Calculated properties

r2SCAN-L gives monoclinic ordered Sc₂Si₀.₅Ge₀.₅S (space group P2/m) a cell volume per atom of 19 A^3/atom. PET-OMat-S (machine-learned potential) gives trigonal AuCuBrI (space group P3m1) a cell volume per atom of 29 A^3/atom. r2SCAN+D3(BJ) gives ZnGa2GeO6 (space group P-6m2) a cell volume per atom of 11 A^3/atom. AM05 gives Pt2SeO (space group P4/mmm) a formation energy per atom of 0.5 eV per atom. r2SCAN predicts that orthorhombic BaGa₂Se₄ (space group Cccm) (biaxially strained by +2.25% in the (010) plane, cell otherwise fixed) has an effective mass of electrons of 0.42 mₑ. LAK gives hexagonal RuN₃O₃Br (space group P6₃mc) (remark: doubtful) a harmonic mean of the directional hole effective masses of 2.309 mₑ. r2SCAN predicts that monoclinic Ca₈Te₃SeH₈ (space group C2/m) has a formation energy per atom of -1.2 eV per atom. r2SCAN gives orthorhombic W₃VSi₈ (space group Cmmm) a ρ of 8.661 g/cm³, an average nearest-neighbor distance of 2.568 angstrom, a cell parameter a of 6.367 angstrom, a cell parameter along the b axis of 15.59 angstrom, a c-axis length of 3.196 angstrom and an average V-site bond length (10 nearest neighbors) of 2.563 angstrom. SOGGA gives rhombohedral SnZn₃Se₃Te (space group R3m) a calculated band-gap energy of 0.0 eV. vdW-DF3-opt2 predicts that tetragonal Au₂CdSnS₄ (space group I4̄2m) has a formation energy per atom of -0.3 eV per atom. SCAN gives hexagonal CaPdP (space group P6₃/mmc) (under biaxial strain of -2% in the (101̄0) plane) a calculated band-gap energy of 0.0 eV. PET-OMat-S (machine-learned potential) gives orthorhombic Zr₃Nb₃Ir₂ (space group Pmm2) (in the Ti₃Nb₃Ir₂ lattice) a Hill-averaged shear modulus GH of 86.60 GPa, a Hill Young's modulus EH of 234.6 GPa, a Poisson's ratio (Voigt–Reuss–Hill average) of 0.354, a vL (polycrystal) of 5.725 km s⁻¹, a vt (polycrystal) of 2.719 km s⁻¹ and a Debye characteristic temperature from elastic data of 357.0 K. r2SCAN gives monoclinic Cu₂MnSiS₃Se (space group Cm) (7.5 GPa) a cell volume per atom of 18 A^3/atom. LDA gives K2TaNbO6 (space group Fm-3m) a formation energy per atom of -3.0 eV per atom. r2SCAN predicts that Ta2MoO8 (space group Cmm2) (+2.4% biaxial strain in the (100) plane) has a harmonic mean of the directional hole effective masses of 2.684 mₑ, an E_strained − E_unstrained of 16.64 meV per atom and a mean in-plane stress σ∥ (positive = tensile) of 7.640 GPa. rev-vdW-DF2 gives CrMnSe4 (space group C2/m) a total magnetic moment per atom of 0.9 Bohr magnetons per atom.